Computed values

| crystal | case | method | weight of Fe-centered 3d orbitals in the fragmented anion's excess-electron orbital [%] | weight of C-centered 2p orbitals in the fragmented anion's excess-electron orbital [%] | weight of O-centered 2p orbitals in the fragmented anion's excess-electron orbital [%] | r_rms of the excess-electron orbital (fragmented anion) [angstrom] |
|---|---|---|---|---|---|---|
| gaseous Fe(CO)4(PH3) | name: tetracarbonyl(phosphine)iron | ωB97M-V//ωB97X-D3(BJ) | 50 | 25 | 16 | 1.7 |